tetradymite-type Sb$_{2}$Te$_{2}$Se was studied in r²SCAN+D4, where its formation energy equals -0.2 eV per atom. NiCuLa$_{2}$O$_{4}$ (space group I4/mmm, tetragonal) was studied in PBE, where its formation energy equals -2.1 eV per atom. Within r2SCAN, Li$_{2}$CuC$_{3}$N$_{3}$ (space group R3m, rhombohedral) is found to have a formation energy of -0.1 eV per atom. tetragonal Ruddlesden–Popper Ni$_{3}$La$_{4}$O$_{10}$ was studied in r2SCAN, where its formation energy equals -2.7 eV per atom. BiLiO$_{2}$ (space group I4mm, tetragonal) was studied in r2SCAN, where its formation energy equals -1.5 eV per atom. Within r2SCAN, BeNpB$_{4}$ (space group Pbam, orthorhombic) is found to have a formation energy of -0.4 eV per atom. PbHgCs$_{2}$ (space group Cmcm, orthorhombic) was studied in r2SCAN, where its formation energy equals -0.3 eV per atom. FeBiLaNaO$_{6}$ (space group P2$_{1}$, monoclinic) was studied in r²SCAN+U, where its formation energy equals -2.1 eV per atom. Within PBE, YNi5 (space group F-43m) (no spin) is found to have a formation energy of -0.2 eV per atom. In experiments on YNi5 (P6/mmm), the formation enthalpy is -204 kJ/mol (298 K, aluminium solution calorimetry). Within PBE, Cd2SnO4 (space group Pbam) is found to have a formation energy of -1.3 eV per atom. Na2PdH2 (space group I4/mmm) was studied in r2SCAN, where its formation energy equals -0.3 eV per atom. MoSr$_{3}$O$_{6}$ (space group P2$_{1}$/c, monoclinic) was studied in r2SCAN, where its formation energy equals -2.9 eV per atom. Within HSE06, LiBe2GaSe4 (space group I-4) is found to have a formation energy of -1.0 eV per atom. Sc<sub>4</sub>HgF<sub>2</sub> (space group P-3m1) was studied in r2SCAN, where its formation energy equals -1.6 eV per atom. antifluorite Li$_{2}$Se (space group Fm$\bar{3}$m, cubic) was studied in r²SCANh, where its formation energy equals -1.5 eV per atom. In the lab, it shows a formation enthalpy of -96 kcal/mol (298 K). Within r2SCAN, Ti3BC (space group R-3m) is found to have a formation energy of -0.8 eV per atom. CoLi$_{2}$GeO$_{4}$ (space group Pmn2$_{1}$, orthorhombic) was studied in r2SCAN, where its formation energy equals -1.9 eV per atom. V$_{2}$O$_{5}$H$_{3}$ (space group Cm, monoclinic) was studied in r²SCAN+rVV10, where its formation energy equals -2.0 eV per atom. TiFe$_{8}$Mn$_{2}$K$_{2}$O$_{17}$ (space group R$\bar{3}$m, rhombohedral) was studied in r²SCAN+U, where its formation energy equals -1.9 eV per atom. Within r2SCAN, TcWNa$_{2}$O$_{6}$ (space group P2$_{1}$/c, monoclinic) is found to have a formation energy of -2.1 eV per atom. Within r²SCAN+rVV10, PdCs$_{2}$I$_{2}$Cl$_{4}$ (space group I4/mmm, tetragonal) is found to have a formation energy of -1.4 eV per atom. Sr2LaAl2NbO9 (space group P-3m1) was studied in r2SCAN, where its formation energy equals -3.4 eV per atom. Ti2Te2S (space group R-3m) was studied in r²SCAN+rVV10, where its formation energy equals -1.1 eV per atom. Within r²SCAN+D4, WTeS (space group P6$_{3}$mc, hexagonal) is found to have a formation energy of -0.4 eV per atom.